Simulation summary

- TiMnCa2O5 in No. 46: r2SCAN+U lead of the lowest order, collinear or not, over parallel spins 28 meV per magnetic atom
- pyrochlore Ru2Ca2O7: r2SCAN lead of the lowest order, collinear or not, over parallel spins 134 meV per magnetic atom
- HgFe2O4 in Fd-3m: r2SCAN+U lead of the lowest order, collinear or not, over parallel spins 29 meV per magnetic atom
- Y2Ir2O7 in Fd-3m: r2SCAN lead of the lowest order, collinear or not, over parallel spins 0.0 meV per magnetic atom
- Ni3(AsO4)2 in Cmce: r2SCAN+U lead of the lowest order, collinear or not, over parallel spins 6 meV per magnetic atom